r2SCAN predicts that the (100) surface of Y2Mo2Ge2C (C2/m) (13.7 Å film) has a vacuum work function of 3.47 eV.
HISS gives the MoCuAl4(101) surface (P4/mmm, #123) (6.7-Å-thick slab) (remark: doubtful: it includes the strain energy of another functional's geometry) a specific surface energy of 0.95 J/m^2.
HSE06 predicts that ordered Al0.75In0.25N (Amm2, #38) has a cell volume per atom of 12.0 Å3/atom.
v2-sregTM gives the point defect Fe_Co (next to 5 Si and 3 V) in VCo2Si3 (R3m, #160) (1/8 substitution) a mean density of states in a window of roughly ±0.4 eV centred on EF of 0.566 states/eV per atom.
r2SCAN gives the neutral point defect Mg_Rh in Mg3RhAg2 (P-3m1, #164) (relative to the pure elements, supercell of 48 atoms) an E_form of 1.25 eV.
HSE06 gives CaAuZn2Ge (I4mm, #107) a mean density of states in a window of roughly ±0.4 eV centred on EF of 0.270 states/eV per atom.
r2SCAN+rVV10 predicts that MgAs3P (Pc, #7) has an electron effective mass m* of 0.33 m0.
HSE06 predicts that the BaPtGa3(100) surface (I4mm, #107) (6.7-Å-thick slab) has a theoretical E_gap of 0.00 eV.
r2SCAN predicts that the neutral point defect Nb_Si in ordered Nb2CSi0.5Sn0.5 (P-6m2, #187) (32 atoms per supercell) has a mean density of states in a window of roughly ±0.4 eV centred on EF of 0.487 states/eV per atom.
HSE06 predicts that the Ti6C2N(001) surface (P4_2/mnm, #136) (9.2-Å-thick slab) has a vacuum work function of 3.17 eV.
AM05 predicts that the beta-MoB(100) surface (Cmcm, #63) (9.4-Å-thick slab) has a mean density of states in a window of roughly ±0.2 eV centred on EF of 0.560 states/eV per atom.
r2SCAN+SOC predicts that the Ti4W(001) surface (P2_1/m, #11) (6.9-Å-thick slab) has a mean density of states in a window of roughly ±0.2 eV centred on EF of 1.327 states/eV per atom.
r2SCAN gives Sr substituting for La in LaZnAl2Si (I4mm) (1 in 9) a mean density of states in a window of roughly ±0.4 eV centred on EF of 0.410 states/eV per atom.
r2SCAN predicts that the point defect Mn_Cr in Mo3Cr (Pm-3n, #223) (1/8 substitution) (remark: doubtful) has a length of lattice vector a of 4.913 Å, an average nearest-neighbor distance at the 12-coordinate dopant site of 2.755 Å and a per-atom volume change ΔV/V0 of 0.353 %.
LDA predicts that CdSn2Se2S (I4/mmm, #139) has a mean density of states in a window of roughly ±0.4 eV centred on EF of 0.100 states/eV per atom.
MACE-MPA-0 (machine-learned potential) predicts that Li9Sb2As (Immm) has a polycrystalline shear modulus in the Voigt-Reuss-Hill approximation of 28.17 GPa, a Hill-averaged Young's modulus of 66.53 GPa, a maximum zone-centre vibrational frequency of the computational cell of 397.0 cm⁻¹, an enthalpy of mixing ΔH_mix from the Fm-3m end members Li3Sb and Li3As of 6.699 meV/atom, a Hill-averaged Poisson ratio of 0.181 and an isotropic aggregate VP of 4.771 km s⁻¹.